Calculated properties

Task: estimate the r2SCAN-D4//PBE0-D3(BJ) result for the gas-phase reaction SnH3(CF3) → SnH2(CF3) + H.
Answer: ΔH$_{diss}$(298 K) of the bond 306.4 kJ mol⁻¹

Q: What does HSE06 (partly with r2SCAN force constants) + T-matrix give for the point defect K$_{\mathrm{i}}$ in silicon (net charge +1 e) (remark: not checked against measurements)?
A: The phonon-scattering resonance frequency f$_{res}$ is 7.5 THz.

Q: What does harmonic transition-state theory on RPBE//rev-vdW-DF2 give for SiF₂I₂* → SiFI₂* + F* on Ni/Si-terminated NiSi(111) (remark: only an estimate, as no saddle converged)?
A: The log10 of the site-normalized backward rate constant in s⁻¹ at unit coverages, 300 °C is -8.2 and the base-10 logarithm of the reactive sticking coefficient at 300 °C is -17.4.

Task: estimate the transition-state theory on r2SCAN+rVV10 result for the reaction Al-O + H2O → Al-OH + H-O of one molecule with one Al-O bond in HfAl$_{2}$O$_{5}$ in the amorphous state (at one 1.71 Å bond chosen for a low-energy saddle point, where the Al under attack has 4 O neighbours and the leaving O has 2 Al and 1 Hf, its other bonds lying at 123° and 128° to this one) (remark: not checked against measurements; a learned potential made the glass; other bonds change too; may be several orders of magnitude too high; the search is unsure in glasses with a metal; the attacked bond doesn't fully break; no tunnelling or back reaction).
Answer: log10 rate coefficient (s⁻¹, molecule already at the bond, 25 °C) 5.3 and reaction rate per bond at 25 °C in equilibrium with a gas reservoir at 1 bar (log10 of the value in s⁻¹) 3.8

Task: estimate the HSE06 on r2SCAN geometries result for an In atom (neighbours O at 2.09, 2.14 and 2.31 Å; nearest metal Ga at 3.15 Å; 3.17 Å from the defect) with the most spin in its sphere at an O vacancy holding one H (charge 0; as H on metal; the missing O was bonded to 2 In and 1 Ga; nearest metals Ga at 1.6 Å, In at 2.3 Å, In at 3.2 Å, Ga at 3.3 Å and In at 3.6 Å) in InGaZnO$_{4}$ in a low-density amorphous state at 4.75 g/cm³ (remark: a learned potential made the glass; this form is never the stable one in HSE06).
Answer: s-like net spin within the atom's PAW radius 0.281 electrons, p-orbital spin population in the atom's PAW sphere 0.059 electrons and d component of the site-projected spin magnetisation (PAW sphere) 0.006 electrons

As measured, LuS (Fm-3m) has a = 5.35 Å (cubic).
Task: estimate the RPBE result for rock-salt lutetium monosulfide [Fm-3m, No. 225].
Answer: unit-cell parameter a 5.436 angstrom

Q: What does DFT-HSE06 give for the point defect W$_{\mathrm{Hf}}$ in monoclinic hafnium oxide (net magnetization 1 μB (q = +1), 2 μB (q = 0)) (remark: such values missed their lab check)?
A: The lattice relaxation energy in charge state +1, starting from the relaxed structure of charge state 0 is 0.96 eV, the S$_{HR}$ in charge state +1, from the geometry of charge state 0 is 19, the effective phonon energy ħΩ in charge state +1, along the +1/0 configuration coordinate is 44 meV, the lattice relaxation energy in charge state 0, starting from the relaxed structure of charge state +1 is 1.00 eV, the S$_{HR}$ in charge state 0, from the geometry of charge state +1 is 20 and the effective phonon energy ħΩ in charge state 0, along the +1/0 configuration coordinate is 43 meV.

Task: estimate the DFT-r2SCAN result for an O vacancy near the interface of SiO2 on Si(001) (model 2) (1.4 Å into the Si from interface 1, total charge 0, reaction: Si-Si + NH3 → Si-NH2 + H-Si) (remark: one path at one site in one model; the bonds that change differ from those named; may include a change elsewhere in the stack; not checked against measurements).
Answer: energy of the reaction-path starting point relative to the neutral site and NH$_{3}$ at infinite separation -0.11 eV, E$_{TS}$ − E(site⁰) − E(NH$_{3}$, gas) 1.07 eV and FS energy referenced to the separated reactants, neutral site and gas-phase NH$_{3}$ 0.25 eV

Q: What does RPBE//rev-vdW-DF2 give for the reaction cyclo[CH(O)CHCHCHCHCHCHCH]* → cyclo[C(O)CHCHCHCHCHCHCH]* + H* on Cu(111) (remark: not checked against measurements)?
A: The reaction energy relative to isolated adsorbed species, without coadsorbate interactions is -0.48 eV.

Task: estimate the DFT-r2SCAN result for a self-supporting film (orientation (111), thickness 1.76 nm) of cubic rhodium [Fm-3m, No. 225] (8 atomic planes, ordered array of 8 N adatoms per nm² on the upper surface) (remark: magnetic here, unlike the bulk, perhaps spuriously; functionals differ widely on its moments; the adsorbed layer is unstable against desorbing as molecules).
Answer: maximum atomic magnetic moment 0.32 Bohr magnetons, lowest signed atom-resolved magnetic moment (positive along the largest moment) -0.05 Bohr magnetons and signed sum of atomic magnetic moments in the 17-atom cell 0.73 Bohr magnetons

Task: estimate the rev-vdW-DF2//r2SCAN+rVV10 result for the reaction Al (adatom) + In (top layer) → Al (top layer) + In (adatom) (an adatom's exchange into the top layer) on clean InP(110) surface (1.47 nm² surface cell) (remark: not checked against measurements).
Answer: Δ$_{r}$E -0.93 eV and ΔE$_{rxn}$, product at the best site found -1.03 eV

Q: What does RPBE//r2SCAN+rVV10 give for the reaction Sc* + 3 F* + 2 CO(g) → Sc vacancy + ScF3(CO)2(g) at a top Sc atom (originally bonded to 5 F) on ScF$_{3}$(100) surface at its five-coordinated site (1.62 nm² surface cell) (remark: not checked against measurements; the vacancy's form may be peculiar to r2SCAN+rVV10)?
A: The ΔE$_{rxn}$ per atom removed (overall reaction) is 3.90 eV.

Q: What does DFT-r2SCAN give for indium solute at the Σ5 (210)[001] coincidence-site-lattice symmetric tilt boundary in bcc molybdenum (solute on the most highly compressed Mo site, 0.89 nm² of boundary per solute atom) (remark: this method missed its lab check)?
A: The solute binding energy relative to a substitutional site in bulk Mo, negative if bound is -0.12 eV.

Q: What does B2GP-PLYP-D3(BJ)//ωB97X-D3(BJ) give for the gas-phase dissociative ionization e⁻ + WF5(NHMe) → WF5 + NHMe⁺ (rearranged) + 2 e⁻ (remark: not checked against measurements)?
A: The thermodynamic threshold energy at 0 K is 9.39 eV.

Q: What does RPBE give for alpha-titanium [P6$_{3}$/mmc, No. 194]?
A: The ΔV/V relative to rev-vdW-DF2, relaxed cells is 5.3 %.

Task: estimate the B2GP-PLYP-D3(BJ)//ωB97X-D3(BJ) result for gas-phase MgBr(OH) fragmenting into Mg(OH) and atomic bromine (remark: not checked against measurements).
Answer: D_0 4.13 eV

Q: What does HSE06 on r2SCAN+rVV10 geometries give for a free-standing (100) film of 4 cation layers cut from rock salt (Fm-3m) AlN (bare) (remark: this method missed its lab check; the k-mesh can miss a band edge)?
A: The ionization energy from the bulk VBM averaged over both surfaces is 5.21 eV.

Q: What does PBE0-D3(BJ)//ωB97X-D3(BJ) give for the gas-phase electron-impact dissociative ionization e + Mo(CO)₃(NH₃) → Mo(CO)₂(NH₃)⁺ + CO + 2e (remark: not checked against measurements; a ground state's spin is unsure)?
A: The thermodynamic threshold energy at 0 K is 9.06 eV.

Task: estimate the PW6B95-D3(BJ)//ωB97X-D3(BJ) result for the abstraction Al(C$_{2}$H$_{5}$)$_{3}$(g) + OH(g) → Al(CH$_{3}$CH)(C$_{2}$H$_{5}$)$_{2}$(g) + H$_{2}$O(g) (remark: the same calculation in ωB97M-V missed its lab check on activation energies; the saddle lies below the separated products).
Answer: ΔH‡ (298 K, doublet path, vs. separated reactants) -136.7 kJ mol⁻¹

Q: What does r2SCAN + SOC + Boltzmann transport with a constant mean free path give for B2 RuZr (r²SCAN geometry) (remark: not checked against measurements)?
A: The [ρ(B) − ρ(0)]/ρ(0) (orbital, B ⊥ J, mean of three axes, Bλ = 100 T nm) is 0.86 %, the [ρ(B) − ρ(0)]/ρ(0) (orbital, B ⊥ J, mean of three axes, Bλ = 1000 T nm) is 36 %, the longitudinal Lorentz-force magnetoresistance Δρ/ρ$_{0}$ (three-axis mean, B × mean free path = 100 T nm) is 0.051 % and the longitudinal Lorentz-force magnetoresistance Δρ/ρ$_{0}$ (three-axis mean, B × mean free path = 1000 T nm) is 1.0 %.

Q: What does PBEsol ΔSCF on r2SCAN+rVV10 geometries give for a C atom (bonded to 3 H and N; one of 6 alike) of intact adsorbed Al(NMe2)3 on amorphous SiO2 with 4.1 OH per nm² (coverage 0.69 per nm²) (remark: its lab check passed, but had no case like this; one small patch, and a learned potential made the glass; the surface is metastable, as it has a lower form; at best metastable, as a reacted form is lower)?
A: The C 1s BE (vs. E$_{vac}$ of the adsorbate-free surface, one-point calibration to experiment) is 290.91 eV.

Q: What does r2SCAN+rVV10//rev-vdW-DF2 give for the reaction CH3CHCH2* → CH3CHCH* + H* on Ni-terminated δ-Ni2Si(100) (axes b < a < c) (remark: not checked against measurements)?
A: The reaction energy relative to isolated adsorbed species, without coadsorbate interactions is 0.42 eV.

Task: estimate the DFT-r2SCAN result for (Mg, Hf)-codoped w-AlN with Mg on 8.33% and Hf on 8.33% of cation sites ((0001) film, biaxial strain ε = +1%, one quasi-random cation arrangement in an Al$_{40}$Mg$_{4}$Hf$_{4}$N$_{48}$ cell) (remark: the same calculation in r2SCAN+rVV10 missed its lab check).
Answer: optical dielectric constant normal to the c-axis 4.49 and ion-clamped dielectric constant parallel to c 4.73

Q: What does DFT-r2SCAN give for a Zn atom (bonded to 4 O; 3.21 Å from the defect) at an O vacancy (charge +2; the missing O was bonded to 2 In and 2 Zn; nearest metals In at 2.0 Å, In at 2.2 Å, Zn at 2.7 Å, Zn at 3.2 Å and Zn at 3.7 Å) in amorphous In-Ga-Zn-O (In:Ga:Zn = 1:3:2) (remark: not checked against measurements; a learned potential made the glass; without the cell's charged background, about 0.2 eV higher per unit of positive charge; with the core hole its sign may differ)?
A: The initial-state Zn 1s core-level shift (CLS) from the mean Zn binding energy in the defect-free film is 0.38 eV and the Zn 1s binding energy shift without final-state effects, relative to the same atom in the absence of the defect is -0.05 eV.

Task: estimate the HSE06-D3(BJ)//r2SCAN+rVV10 result for the etch step CH3F(g) → CH3 (on 1 O) + F (on 1 W) (CH3F breaking its C-F bond) on clean m-WO$_{3}$(001) (1.08 nm² surface cell) (remark: not checked against measurements).
Answer: adsorption energy of the reactant in the initial state, negative when bound -0.63 eV and energy of reaction, separated reactants to product -0.42 eV

Q: What does HSE06 on r2SCAN geometries give for an H atom (neighbours In at 1.79 Å (which has 3 O), In at 2.06 Å (5 O); nearest O at 2.51 and 2.77 Å) at an O vacancy holding one H (charge +1; as H on metal; the missing O was bonded to 3 In; nearest metals In at 1.8 Å, In at 2.2 Å, In at 2.3 Å, In at 3.2 Å and In at 3.6 Å) in amorphous In-Ga-Zn-O (In:Ga:Zn = 10:1:1) (remark: such values missed their lab check, which had only other elements; a learned potential made the glass)?
A: The quadrupolar coupling C_Q(²H) is 0.065 MHz and the quadrupolar asymmetry parameter η$_{Q}$ is 0.33.

Q: What does ωB97M-V//r2SCAN+rVV10 give for trimethyl(pyrrolidino)silane adsorbed on hydroxylated monoclinic ZrO2(-111), with 4.5 bridging OH per nm² (molecular adsorbate, areal density 0.75 nm⁻²) (remark: not checked against measurements)?
A: The adsorption energy, negative when adsorption is favourable is -1.07 eV.

Q: What does RPBE + Boltzmann transport give for tetragonal SnAuCu [I4/mmm, No. 139] (remark: the same calculation in r2SCAN missed its lab check)?
A: The EMFP at 295 K, ∥ a (ρλ product / phonon-limited resistivity) is 8.08 nm, the EMFP at 295 K, ∥ c (ρλ product / phonon-limited resistivity) is 8.20 nm, the current-weighted electron mean free path along the a axis at 295 K is 8.66 nm and the λ$_{e}$ along c (current-weighted, T = 295 K) is 8.56 nm.

Q: What does r2SCAN on r2SCAN+rVV10 geometries give for the adsorbed product of the step N-Ta(NMe2)4* + NH3 → N-Ta(NH2)(NMe2)3* + HNMe2 (earlier: Ta(NMe2)5 binds at N-H and loses NMe2 as HNMe2) on β-Si$_{3}$N$_{4}$(0001) (6.0 NH$_{2}$/nm², 6.0 NH/nm²) (adsorption density 0.67 nm⁻²) (remark: the product may have lower forms)?
A: The adsorbate-induced vacuum level shift relative to the adsorbate-free surface is 0.10 eV.

Task: estimate the rev-vdW-DF2 result for the reaction WH2Cp2* + O* → WH2(cyclo[CCHCHCHCH])(Cp)* + OH* on W(110) (remark: this method puts whole depositions too far uphill).
Answer: reaction energy relative to isolated adsorbed species, without coadsorbate interactions 0.48 eV

Q: What does ωB97M-V//ωB97X-D3(BJ) give for the gas-phase dissociation NbO(OMe)2 → Nb(OMe)2 + O (remark: not checked against measurements)?
A: The D_0 is 7.13 eV.

Task: estimate the transition-state theory on r2SCAN+rVV10 result for the reaction Mo(CO)5* + H2 → Mo(CO)5(H2) (which leaves the surface) on TiN(111), with a full layer of O in the places of the next N, and H on one O in three, carrying the product of Mo(CO)6 → Mo(CO)5* + CO (0.93 nm² cell, gas at 10 Pa) (remark: not checked against measurements; the precursor's own reaction is doubtful).
Answer: Arrhenius activation energy of the reaction from the adsorbed state at 250 °C 0.89 eV, log₁₀ of the Arrhenius prefactor for the surface reaction starting from the adsorbed state, in s⁻¹, at 250 °C 12.2, common logarithm of the forward reaction rate coefficient (per second, from the adsorbed state) at 250 °C 3.6, log k$_{b}$ (base 10, backward reaction, s⁻¹) at 250 °C 7.8 and log10 of the reactive uptake coefficient at 250 °C -9.5